Calculated properties

* Cu1 Ta2 (space group P4/nmm): r²SCAN weighted surface energy γ̄ (Wulff shape) 2.52 J m⁻², area fraction of the dominant facet family in the Wulff shape 29 %, flatness of the Wulff construction 1.085, elongation of the equilibrium morphology 1, Wulff shape sphericity Ψ 0.96, E_form (5 nm NP) 0.344 eV per atom
* Ca1 Ge4 O9 (space group P321): r²SCAN weighted surface energy γ̄ (Wulff shape) 0.793 J m⁻², area fraction of the dominant facet family in the Wulff shape 84 %, flatness of the Wulff construction 1.37, elongation of the equilibrium morphology 1, Wulff shape sphericity Ψ 0.90, E_form (5 nm NP) -1.950 eV per atom